DFT results

* cubic HgYAuGa (space group F4̄3m): DFT-PBEsol average volume per atom 20 Å^3/atom